Formula	Theory	Remark	Result
crystalline Ti3ZrN4 on amorphous HfSiO4 with 4.5 O/nm² between them	r2SCAN with HSE06 band edges	a learned potential made the glass; doubtful	Schottky barrier height for holes 3.791 eV
monolayer α-In2Se3 (tetrahedral In down) on a TaSe2 electrode	r2SCAN+rVV10 with HSE06 band edges	this method failed a lab check: a barrier's change between two contacts, against spectra	Schottky barrier height for electrons 1.294 eV; Schottky barrier height for holes 0.244 eV